## hexagonal elemental ruthenium [P63/mmc], random substitution of ruthenium by tungsten, defect-to-lattice-site ratio 12.0:100, frozen ions, orientationally averaged
r2SCAN + Kubo-Greenwood on PBEsol geometries results
ρ_res: 19.0 μΩ·cm
specific residual resistivity of the defects ρ_0/c: 1.6 μΩ cm per % of sites

## elementary step Cu(dmap)2* → Cu(CH3N(CH3)CH2CH(CH2)O)(dmap)* + H* over Al-terminated θ-phase CuAl2(001) carrying 3.8 CH3 nm⁻², 1.83 nm² cell, dmap: 1-dimethylamino-2-propoxide
RPBE//rev-vdW-DF2 results
remark: the surface itself rearranges; the layer rearranges into a higher form than its reference, and a lower one may exist; a pose with a barely broken bond is lower; an adsorbed state may be short-lived; the search may have missed a lower arrangement of the layer
intrinsic activation energy of the surface step, from the adsorbed reactant: 1.61 eV

## perovskite SrZrO3 with 1 In for Zr and 1 interstitial H in 8 formula units, lowest arrangement found, stress-free, space group P1, pseudocubic axes a ≤ b ≤ c, single domain at 0 K and fixed strain
r2SCAN+rVV10 with PBEsol's Born charges and ε∞ results
remark: this method missed its lab check; the cell is polar, so this may be a frozen ferroelectric's response
lowest eigenvalue of ε(0): 26.2
principal static dielectric constant ε_2 (ε_1 ≤ ε_2 ≤ ε_3): 29.5
maximum principal static relative permittivity: 35.5

## shorted capacitor with a tetragonal BaTiO3 (001) ferroelectric layer (P4mm) on SrRuO3(001) and under SrVO3(001), each electrode SrO-terminated at the film, 17 cation planes thick, ending in TiO2, cubic perovskite SrRuO3 and cubic perovskite SrVO3 strained to fit the film, abrupt single-domain model, polarized away from the top interface, reached by spontaneous reversal from the opposite polarity
r2SCAN+rVV10 results
remark: the same calculation in HSE06 missed its lab check; sensitive to spin; a band edge is near the Fermi level in r2SCAN+rVV10, so carriers may spill into the film
electron Schottky barrier height with polarization pointing away from the interface: 0.55 eV
electron SBH at the interface on the head side of the polarization vector: 0.19 eV
depth of the valence-band maximum below the electrode Fermi level (P away from the interface): 1.67 eV
hole Schottky barrier height with polarization pointing toward the interface: 2.03 eV

## rearranged form of amorphous SiO2 with F, one impact of a neutral 35 eV Ar atom, incident along the normal, aimed at a point 0.1 Å from the highest Si atom, on a line that passes 0.89 Å from F 0.8 Å above the top and 0.10 Å from Si 0.4 Å below the top, slab at 0 K
RPBE on r2SCAN geometries results
remark: not checked against measurements; one trajectory, not a mean; a learned potential made the glass
total-energy difference, final state (relaxed slab, departed species at rest) minus initial state (undisturbed slab, free projectile): 3.66 eV

## amorphous Si4O5N2, reaction Si-N + HCl → Si-Cl + H-N of one molecule with one Si-N bond, at one 1.73 Å bond picked as typical, with the attacked Si bonded to 2 O and 2 N, and the leaving N to 3 Si at angles of 123° and 125° to the bond, with the molecule beside it, before it reacts
r2SCAN+rVV10 results
remark: a learned potential made the glass
Bader charge on Si at the site of attack: 3.19 e
Bader charge of the leaving nitrogen: -2.32 e
QTAIM charge of the molecule's Cl atom: -0.39 e
Bader charge q(H) of the transferred atom: 0.38 e

## sapphire (aluminum(III) oxide), H–Y complex (H_i–Y_Al), charge 0, spin 1/2, about C1 symmetry, nucleus: Y with 6 O at 2.06 to 2.29 Å, part of the defect, 2.78 Å from the atom with the most spin
PBEsol on HSE06 geometries results
remark: this charge is never the stable one; the isotropic part lacks core polarization
isotropic part of the ⁸⁹Y hyperfine tensor: 1.83 MHz
⁸⁹Y dipolar hyperfine coupling constant T (A∥ = A_iso + 2T): 0.04 MHz

## Mo(NH3)P(PF3)4* dissociation to Mo(NH3)P(PF3)3* + PF3* on β-Mo2N(001) (Mo/N termination)
r2SCAN+rVV10//rev-vdW-DF2 results
remark: the same calculation in rev-vdW-DF2 missed its lab check
intrinsic activation energy of the surface step, from the adsorbed reactant: 0.99 eV